With DFT (r2SCAN), we obtain for PdCrO4 (Pmn2_1, #31) (remark: the magnetic order is undecided) a site magnetic moment (max.) of 1.77 μB, a saturation magnetization of 0.00 T, an absolute value of the spin polarization at E_F of 0.00 % and a magnetic energy difference ΔE = E_other − E_FM (lowest-energy other order) of -1.3 meV per magnetic atom. Calculations on Sc12ReCo2Si2Sb (Immm, #71) with DFT (r2SCAN) (remark: the magnetic order is undecided) yield a site magnetic moment (max.) of 0.75 μB, a saturation magnetization of 0.00 T, an absolute value of the spin polarization at E_F of 0.00 % and a magnetic energy difference ΔE = E_other − E_FM (lowest-energy other order) of -1 meV per magnetic atom. Calculations on PuO2(SO4) (P2_1/c, #14) with r²SCAN+rVV10 yield an E_f of -2.12 eV per atom. Calculations on Ca4GaGe (P4/mmm, #123) with DFT (r2SCAN) yield a ρ_calc of 2.64 g cm⁻³, an energy relative to competing phases of 76 meV atom⁻¹, an atomization energy per atom of 3.00 eV per atom and an electronic DOS g(E_F) of 0.45 per eV per atom.